First-principles data

We ran HSE06 on GeSi₆C [R3m] and found that its cell volume per atom is 18.0 Å3/atom.

We ran HSE06+D3(BJ) on Zr₂TiSnS₆Se₂ [Cm] (remark: doubtful) and found that its calculated E_gap is 0.39 eV.

We ran r2SCAN+D3(BJ) on Nb₃SeO₈ [C2/m] and found that its O-site bond length averaged over the 3 nearest neighbours is 2.104 Å.

We ran rigid-ion Morse (force field) on Ba3SnTi2O9 [P-3m1] and found that its elastic stiffness c44 is 77.81 GPa, its Poisson's ratio from the Hill-averaged bulk and shear moduli is 0.267, its longitudinal sound speed in the polycrystalline material is 6.554 km/s, its transverse elastic wave velocity in the polycrystal is 3.698 km/s and its elastic-constant Debye temperature TD is 518.1 K.

When LiNbPtCd [F4̄3m] is calculated with rSCAN, the CBM effective mass is 0.45 m_e.

When zinc silicon diarsenide [R3m] (+1% biaxial strain in the (11-20) plane) is calculated with HSE12, the E_strained − E_unstrained is 1.838 meV atom⁻¹ and the half-trace of the in-plane stress tensor (compression negative) is 1.335 GPa.

We ran r2SCAN on VNb₂CN₂ [I4/mmm] and found that its formation energy is -1.00 eV per atom.

When cuprous aluminum tetrabromide [I4̄] is calculated with MS-PBEl (remark: doubtful: it includes the strain energy of another functional's geometry), the formation energy is -0.85 eV per atom.

When SrCaO₄ [C2] (-3% biaxial strain in the (001) plane) is calculated with PET-OMat-S (machine-learned potential) (remark: without LO-TO splitting), the ω_max(Γ) is 862 1/cm.

We ran r2SCAN on Ba₂BiNbO₆ [C2/m] and found that its minimum distance from Ba to its nearest neighbors is 2.698 Å and its longest Ba bond length in the first coordination shell is 2.828 Å.

We ran PBEsol on InBN₂ [P4̄m2] (+1.5% biaxial strain in the (110) plane) and found that its minimum optical phonon frequency ω_min at the Γ point (imaginary modes negative) is 236.1 1/cm, its lattice thermal conductivity at 300 K, averaged over x, y and z is 33.37 W/m·K, its phonon thermal conductivity κph in the plane normal to c at 300 K is 36.54 W/m·K and its mean κ_lat of the monoisotopic crystal at T = 300 K is 33.64 W/m·K.

We ran r2SCAN on CdGaAsS [R3m] (+1% biaxial strain in the (0001) plane) and found that its strain perpendicular to the (0001) plane is -0.578 %.